Calculated properties

Pd$_2$AsTe(010) slab (P2$_1$/c), 16.1 Å slab | DFT (PBEsol) | density of states N(E) averaged over approximately E$_F$ ± 0.2 eV 0.506 states/eV per atom
rhombohedral Bi, Sn substitutional, 1/32 substitution | HSE06 hybrid DFT (remark: doubtful) | density of states N(E) averaged over approximately E$_F$ ± 0.4 eV 0.191 states/eV per atom